r2SCAN+rVV10 shifted to the HSE06 gap run on C15H11FO (P-1) finished: long-wavelength limit of the optical refractive index n_∞ = 1.88, ε_inf = 3.53, refractive index at 589 nm = 1.99, birefringence in the long-wavelength limit = 0.613, birefringence value (Δn) at λ = 589 nm = 0.797, Abbe number = 8.9
r2SCAN run on CuAu6In (P4/mmm) finished: absorptive part ε_2 of the interband dielectric function averaged from 800 to 2500 nm = 17
r2SCAN+rVV10 run on U2SnS6 (C2/m) finished: distance to the convex hull = 152 meV atom⁻¹, E_coh per atom = 4.99 eV/atom, ρ = 4.99 g cm⁻³, formation energy with SOC = -1.239 eV/atom
r2SCAN run on Ag3In8Ga (Pm-3m) finished: modulus of rigidity = 14.7 GPa, Young's modulus (Y) = 40.3 GPa, Poisson's ratio (μ) = 0.37, ρ = 7.47 g cm⁻³, bulk modulus (K) = 52.6 GPa, universal anisotropy = 0.13
r2SCAN run on Sr3Pd2Ge4 (C2/m) finished: DOS at E_F = 0.39 per eV per atom
HSE06 run on Pb2Pa2O7 (Cmmm) finished: calculated direct gap E_g^dir = 3.77 eV, calculated E_g^SOC = 3.12 eV, calculated lowest direct energy gap with spin–orbit effects = 3.64 eV
r2SCAN run on ZrPd9Ga2 (P4/mmm) finished: plasma frequency ω_p = 3.30 eV, square root of the mean-square Fermi velocity = 3.42 ×10⁵ m/s, ρλ = 18.5 ×10⁻¹⁶ Ω m², ω_p,min = 2.70 eV, Drude plasma energy (maximum over directions) = 3.56 eV, ρλ product along the best axis = 17.6 ×10⁻¹⁶ Ω m²
r2SCAN run on Sr3Si4 (Immm) finished: formation energy = -0.48 eV/atom
r2SCAN run on La2CuRhO6 (P21/m) finished: formation energy = -2.33 eV/atom
r2SCAN run on Ti2AlSn (P4/mmm) finished: intensity reflection coefficient at 450 nm = 44 %, intensity reflection coefficient at 550 nm = 44 %, intensity reflection coefficient at 633 nm = 47 %, intensity reflection coefficient at 650 nm = 47 %
r2SCAN+U run on AlCrV2O6 (R3) finished: bulk modulus K = 233 GPa
r2SCAN+rVV10 run on Y8Sb3AsTe4 (R-3m) finished: color coordinate L* = 60, a* coordinate in CIELAB color space = -3, CIELAB b* = -6, C*_ab = 7
r2SCAN run on NiSnGe (Pnma) finished: plasma frequency ω_p = 5.43 eV, square root of the mean-square Fermi velocity = 7.52 ×10⁵ m/s, ρλ = 13.5 ×10⁻¹⁶ Ω m², ω_p,min = 5.19 eV, Drude plasma energy (maximum over directions) = 5.68 eV, ρλ product along the best axis = 12.4 ×10⁻¹⁶ Ω m²
r2SCAN run on HfTiN2 (P63/mmc) finished: absolute value of eQV_zz/h at the titanium nucleus = 3.43 MHz, highest NQR transition frequency for Ti = 0.735 MHz, EFG tensor eigenvalue V_zz for N = -0.49 ×10²¹ V/m², η_Q(N) = 0.00, absolute value of eQV_zz/h at the nitrogen nucleus = 0.241 MHz, highest NQR transition frequency for N = 0.181 MHz
r2SCAN run on Sc2Cr4Si5 (Ibam) finished: atomic volume = 13.8 Å3/atom
r2SCAN run on Sc2HfRu3 (P4/mmm) finished: DOS at E_F = 0.53 per eV per atom
r2SCAN+rVV10 run on Au(O2)F4 (P-1) finished: atomic volume = 14.3 Å3/atom
r2SCAN run on Ti3Rh2IrGa3 (P-62m) finished: atomic volume = 14.9 Å3/atom
r2SCAN run on Sc2GaAl (Pmma) finished: resistivity–mean free path product along the worst axis = 21.3 ×10⁻¹⁶ Ω m²
r2SCAN+U+rVV10 run on CoSb2O3Cl2 (P-1) finished: occupation n_3d per Co atom = 7.2, occupied Co 3d band centre relative to the VBM = -2.72 eV, occupation n_5s per Sb atom = 1.6, occupied Sb 5s band centre relative to the VBM = -6.34 eV, occupation n_5p per Sb atom = 1.5, occupied Sb 5p band centre relative to the VBM = -3.57 eV
r2SCAN run on BaLaAu3 (Cmcm) finished: modulus of rigidity = 19.7 GPa, Young's modulus (Y) = 53.1 GPa, Poisson's ratio (μ) = 0.34, ρ = 10.2 g cm⁻³, bulk modulus (K) = 55.4 GPa, universal anisotropy = 0.56
r2SCAN run on LaSnF7 (P21) finished: modulus of rigidity = 23.4 GPa, Young's modulus (Y) = 57.3 GPa, Poisson's ratio (μ) = 0.22, ρ = 4.29 g cm⁻³, bulk modulus (K) = 29.8 GPa, universal anisotropy = 4.2
HSE06 run on Tl3La2PmS6 (C2/m) (remark: 4f levels left out) finished: calculated bandgap energy = 2.44 eV
r2SCAN+U+rVV10 run on Tl2WCl6 (I4/mmm) finished: pressure coefficient of the band gap dE_g/dP = -72.6 meV/GPa, calculated change in band gap per unit volumetric strain = 1.76 eV, calculated volume deformation potential of the minimum direct band gap = 1.14 eV, logarithmic volume derivative of the magnetic moment = 0.05, bulk modulus (K) = 24.2 GPa